Q: What does transition-state theory on rev-vdW-DF2//r2SCAN+rVV10 give for tricarbonyl(1,3-cyclohexadiene)ruthenium adsorbed on a full inhibitor layer of butylphosphonic acid (bound by BuPO3H2 + OH* → PC4H10O3* + H2O; 0.7 per nm²) on methylated a-SiO2 representing SiOCH, with surface densities of 2.8 nm⁻² for Si-CH3 and 1.4 nm⁻² for OH (supercell area of 1.45 nm²) (remark: not checked against measurements; one patch of a glass that a learned potential made; the slab may have a lower form; with estimated vibrations)?
A: The log10 of the molecular desorption rate constant in s⁻¹ at 150 °C is 12.2.

Task: estimate the transition-state theory on r2SCAN+rVV10 result for bis(ethylcyclopentadienyl)ruthenium adsorbed on a full inhibitor layer of 2,2,6,6-tetramethyl-3,5-heptanedione (enol) (bound by Hthd → C11H19O2* + ½ H2; 1.9 per nm²) on clean Ru(0001) surface (supercell area of 1.57 nm²) (remark: not checked against measurements; with estimated vibrations).
Answer: log10 of the molecular desorption rate constant in s⁻¹ at 150 °C 11.8

Task: estimate the transition-state theory on HSE06-D3(BJ)//r2SCAN+rVV10 result for HfCl4 adsorbed on a full inhibitor layer of ethanol (bound by EtOH + OH* → C2H5O* + H2O; 4.5 per nm²) on hydroxylated (-111) surface of monoclinic ZrO2, with 4.5 bridging OH groups per nm² (supercell area of 1.33 nm²) (remark: not checked against measurements; with estimated vibrations).
Answer: log10 of the molecular desorption rate constant in s⁻¹ at 150 °C 10.6, log10 of the molecular desorption rate constant in s⁻¹ at 250 °C 11.7 and log10 of the molecular desorption rate constant in s⁻¹ at 350 °C 12.5

Task: estimate the transition-state theory on optB88-vdW//r2SCAN+rVV10 result for tricarbonyl(trimethylenemethane)ruthenium adsorbed on a full inhibitor layer of methanethiol (bound by MeSH → CH3S* + ½ H2; 6.2 per nm²) on pristine (100) surface of TiN (supercell area of 1.78 nm²) (remark: not checked against measurements; with estimated vibrations).
Answer: log10 of the molecular desorption rate constant in s⁻¹ at 150 °C 12.1

Task: estimate the transition-state theory on ωB97M-V//r2SCAN+rVV10 result for a full inhibitor layer of 1,3-dimethylimidazol-2-ylidene (bound by IMe → IMe*) on amorphous Al2O3 with 7.2 OH per nm² (1.11 nm² cell, 0.9 molecules per nm²) (remark: r2SCAN+rVV10 missed its lab check on layers' densities and losses; one more molecule would fit; one patch of a glass that a learned potential made; the slab has a lower form).
Answer: log10 of the molecular desorption rate constant in s⁻¹ at 150 °C -3.3, log10 of the molecular desorption rate constant in s⁻¹ at 250 °C 0.8, log10 of the molecular desorption rate constant in s⁻¹ at 350 °C 3.5 and log10 of the molecular desorption rate constant in s⁻¹ at 450 °C 5.5

Q: What does transition-state theory on r2SCAN+rVV10 give for PH3 adsorbed on Si(110) surface with each topmost Si atom capped by one hydrogen atom (supercell area of 1.25 nm²) (remark: not checked against measurements)?
A: The log10 of the molecular desorption rate constant in s⁻¹ at 450 °C is 13.1.

Task: estimate the transition-state theory on HSE06-D3(BJ)//r2SCAN+rVV10 result for tricarbonyl(trimethylenemethane)ruthenium adsorbed on a full inhibitor layer of aniline (bound by aniline + OH* → C6H6N* + H2O; 4.2 per nm²) on Cu2O(100) model of the Cu native oxide, with 5.6 bridging OH sites per nm² (supercell area of 1.43 nm²) (remark: not checked against measurements; with estimated vibrations).
Answer: log10 of the molecular desorption rate constant in s⁻¹ at 150 °C 12.5

Q: What does transition-state theory on optB88-vdW//r2SCAN+rVV10 give for (cyclopentadienyl)tris(dimethylamido)hafnium adsorbed on a full inhibitor layer of 1-hexyne (bound by BuCCH → C6H9* + ½ H2; 5.4 per nm²) on clean W(110) surface (supercell area of 1.48 nm²) (remark: not checked against measurements; with estimated vibrations)?
A: The log10 of the molecular desorption rate constant in s⁻¹ at 150 °C is 10.5 and the log10 of the molecular desorption rate constant in s⁻¹ at 250 °C is 12.1.

Q: What does transition-state theory on r2SCAN+rVV10 give for (cyclopentadienyl)tris(dimethylamido)hafnium adsorbed on a full inhibitor layer of trimethoxy(propyl)silane (bound by Si(nPr)(OMe)3 + H* → SiC5H13O2* + CH4O; 2.5 per nm²) on a-HfO2 with a surface OH coverage of 6.7 per nm² (supercell area of 1.19 nm²) (remark: not checked against measurements; one patch of a glass that a learned potential made; with estimated vibrations)?
A: The log10 of the molecular desorption rate constant in s⁻¹ at 150 °C is 11.9.

Q: What does transition-state theory on rev-vdW-DF2//r2SCAN+rVV10 give for Mo(CO)6 adsorbed on a full inhibitor layer of trichloro(propyl)silane (bound by Si(nPr)Cl3 + H* → SiC3H7Cl2* + HCl; 2.6 per nm²), less one molecule per cell, on NH2/NH-terminated amorphous Si3N4 (4.3 NH2/nm², 4.3 NH/nm²) (supercell area of 1.16 nm²) (remark: not checked against measurements; one patch of a glass that a learned potential made; the slab has a lower form; with estimated vibrations)?
A: The log10 of the molecular desorption rate constant in s⁻¹ at 150 °C is 12.5.

Task: estimate the transition-state theory on optB88-vdW//r2SCAN+rVV10 result for tetrakis(dimethylamido)hafnium adsorbed on a full inhibitor layer of trichloro(propyl)silane (bound by Si(nPr)Cl3 → SiC3H7Cl2* + Cl*; 2.0 per nm²) on clean Cu(111) surface (supercell area of 1.48 nm²) (remark: not checked against measurements; with estimated vibrations).
Answer: log10 of the molecular desorption rate constant in s⁻¹ at 150 °C 9.4, log10 of the molecular desorption rate constant in s⁻¹ at 250 °C 11.2 and log10 of the molecular desorption rate constant in s⁻¹ at 350 °C 12.5

Task: estimate the transition-state theory on HSE06-D3(BJ)//r2SCAN+rVV10 result for an inhibitor layer of pyridine (bound by pyridine → pyridine*) on wz-CoO(0001) with 5.7 bridging OH nm⁻², as a model of the native oxide on cobalt (0.7 molecules per nm² in a 1.40 nm² surface cell) (remark: r2SCAN+rVV10 missed its lab check on layers' densities and losses; this layer may not form).
Answer: log10 of the molecular desorption rate constant in s⁻¹ at 150 °C 7.6, log10 of the molecular desorption rate constant in s⁻¹ at 250 °C 9.4, log10 of the molecular desorption rate constant in s⁻¹ at 350 °C 10.6 and log10 of the molecular desorption rate constant in s⁻¹ at 450 °C 11.4

Q: What does transition-state theory on HSE06-D3(BJ)//r2SCAN+rVV10 give for tetrakis(dimethylamido)hafnium adsorbed on a full inhibitor layer of butylphosphonic acid (bound by BuPO3H2 + OH* → PC4H10O3* + H2O; 4.7 per nm²) on a-Ta2O5 with a surface OH coverage of 4.7 per nm² (supercell area of 1.27 nm²) (remark: not checked against measurements; one patch of a glass that a learned potential made; the slab has a lower form; with estimated vibrations)?
A: The log10 of the molecular desorption rate constant in s⁻¹ at 150 °C is 11.8.

Q: What does transition-state theory on rev-vdW-DF2//r2SCAN+rVV10 give for H2 adsorbed on a full inhibitor layer of ethanol (bound by EtOH + OH* → C2H5O* + H2O; 4.1 per nm²) on a-TiO2 with a surface OH coverage of 4.1 per nm² (supercell area of 1.46 nm²) (remark: r2SCAN+rVV10 missed its lab check on layers' densities and losses; one patch of a glass that a learned potential made)?
A: The log10 of the molecular desorption rate constant in s⁻¹ at 150 °C is 12.8, the log10 of the molecular desorption rate constant in s⁻¹ at 250 °C is 12.8, the log10 of the molecular desorption rate constant in s⁻¹ at 350 °C is 12.8 and the log10 of the molecular desorption rate constant in s⁻¹ at 450 °C is 12.7.

Task: estimate the transition-state theory on HSE06-D3(BJ)//r2SCAN+rVV10 result for BCl3 adsorbed on Ge(100)-(2×1), with one H on each dimer atom (1.28 nm² cell) (remark: not checked against measurements).
Answer: log10 of the molecular desorption rate constant in s⁻¹ at 150 °C 12.4

Q: What does transition-state theory on optB88-vdW//r2SCAN+rVV10 give for MoCl5 adsorbed on a full inhibitor layer of hexafluoroacetylacetone (enol) (bound by Hhfac → C5HO2F6* + ½ H2; 2.6 per nm²) on clean Mo(110) surface (supercell area of 1.54 nm²) (remark: not checked against measurements; the adsorbed precursor has a lower state, perhaps behind a barrier; with estimated vibrations)?
A: The log10 of the molecular desorption rate constant in s⁻¹ at 250 °C is 12.2.